Tetrakis(dimethylamido)hafnium adsorbed on a full inhibitor layer of aniline (bound by aniline → C6H6N* + H*; 1.7 per nm²) on bare amorphous HfO₂ surface (surface cell area 1.19 nm²) was studied in transition-state theory on r2SCAN+rVV10 (remark: not checked against measurements; one patch of a glass that a learned potential made; with estimated vibrations), where its Arrhenius desorption activation energy of the intact molecule at 250 °C equals 1.70 eV, its log10 of the frequency factor for molecular desorption in s⁻¹ at 250 °C equals 23.0, its log10 of the first-order rate constant for molecular desorption in s⁻¹ at 150 °C equals 2.8, its log10 of the first-order rate constant for molecular desorption in s⁻¹ at 250 °C equals 6.6 and its log10 of the first-order rate constant for molecular desorption in s⁻¹ at 350 °C equals 9.2.